amorphous indium gallium zinc oxide with an atomic ratio of In:Ga:Zn = 2:3:1, O atom (bonded to 3 Ga; to 1 In and 2 Ga without the defect; 2.69 Å from the defect) at an O vacancy with one H 6.0 Å away (charge -1; as H on metal; the missing O was bonded to 1 In and 2 Ga; the metals nearest to the vacant site are In at 2.0 Å, Zn at 2.3 Å, Ga at 2.5 Å, Ga at 3.0 Å and In at 3.1 Å) | HSE06 on r2SCAN geometries (remark: such values missed their lab check; a learned potential made the glass; it may ionize in a larger cell; metals trap two of the electrons, and in HSE06 such forms are almost never as stable as charge +1) | nuclear quadrupole coupling constant C_Q of ¹⁷O: 4.67 MHz
reaction Ir(acac)3* → Ir(acac)2* + acac* on Ir(111) precovered with 3.7 CH$_3$ per nm², 1.61 nm² cell, acac: acetylacetonate | optB88-vdW//rev-vdW-DF2 (remark: the same calculation in rev-vdW-DF2 missed its lab check on clean surfaces' barriers; the clean surface was searched harder than the layer; DFT didn't follow the whole path; the clean surface's value is doubtful) | transition-state destabilisation relative to the clean surface, both energies referenced to the gas (positive = less stable): 0.87 eV
monoclinic HfO2 (space group P21/c), Mg on Hf's site next to Ti on Hf's site, charge -1, spin 1/2, about C1 symmetry | DFT-HSE06 (remark: this charge is never the stable one) | total spin-up minus spin-down population of the Hf atoms: -0.03 electrons | total spin-up minus spin-down population of the Mg atoms: 0.00 electrons | total spin-up minus spin-down population of the O atoms: 1.03 electrons | total spin-up minus spin-down population of the Ti atoms: 0.00 electrons
AlN(10-10) terminated by Al–NH$_2$ and N–H groups (one per surface Al and N, respectively), reaction N-H* + Ti(OiPr)4 → N-Ti(OiPr)3* + iPrOH (first ligand exchange), 0.93 nm² cell | HSE06-D3(BJ)//r2SCAN+rVV10 (remark: r2SCAN+rVV10 missed its lab check on barriers) | overall barrier height including desorption, max(E$_j$ − E$_i$) over all states i and later states j: 1.07 eV
amorphous In-Zn-O with In:Zn = 1:1, O atom (neighbours Zn at 1.92 Å (which has 4 O), In at 2.10 Å (5 O), In at 2.25 Å (7 O)), defect-free, quenched sample 7, 1 eV broadening, energy scale calibrated to ZnO's measured peak | r2SCAN with a full core hole (remark: such values missed their lab check; a learned potential made the glass) | O K-edge XANES onset energy at σ = 0.25 Mb: 530.81 eV | spectral centroid E$_c$ of the oxygen K-edge absorption in the range 528 to 548 eV: 538.41 eV | O K-edge XAS peak position (1st of 4 peaks): 532.5 eV | O K-edge XAS peak position (peak 2 of 4): 536.4 eV | energy of the 3rd of 4 absorption maxima at the oxygen K edge: 541.5 eV | O K-edge XANES peak energy (peak 4 of 4): 546.8 eV
initially bare Ge(100), with buckled dimers (p(2×2)), then modified (added HF: 3.1 per nm²), recoil ejection of F from the surface, kick along the outward normal to the F atom, which has 1 F-Ge bond to the surface and is outermost, 1.28 nm² cell at 0 K, one trajectory after a recoil of 5.242 eV | r2SCAN molecular dynamics | increase in potential energy at t = 7.74 fs: 1.31 eV | increase in potential energy at t = 16.64 fs: 2.64 eV | increase in potential energy at t = 27.14 fs: 3.45 eV | increase in potential energy at t = 40.64 fs: 3.94 eV | increase in potential energy at t = 57.14 fs: 4.24 eV
HfCp2NCl adsorbed on Hf/N-terminated HfN(100) | RPBE//rev-vdW-DF2 (remark: the same calculation in rev-vdW-DF2 missed its lab check) | formation energy relative to Hf(s), CH$_4$(g), HCl(g), NH$_3$(g) and H$_2$(g): 8.61 eV
added Bi atom in a-W$_{50}$Si$_{20}$N$_{30}$, relaxed from the largest voids, mean over sites | DFT-r2SCAN (remark: a learned potential made the glass) | net atomic charge of Bi at its resting site from Bader analysis: 0.10 e | volume assigned to bismuth at rest by Bader partitioning of the charge density: 21.9 Å^3 | magnetic moment of Bi at its equilibrium site: 0 μB | shortest interatomic distance from Bi after relaxation: 2.70 Å